Calculated properties

r²SCAN with semicore states gives an O atom (bonded to 1 In and 2 Ga at 1.81 to 2.18 Å) in amorphous indium-gallium oxide (1:2 In:Ga) (pristine, quenched model 2) (remark: such values missed their lab check; a learned potential made the glass) a nuclear quadrupole coupling constant C_Q of ¹⁷O of 5.87 MHz.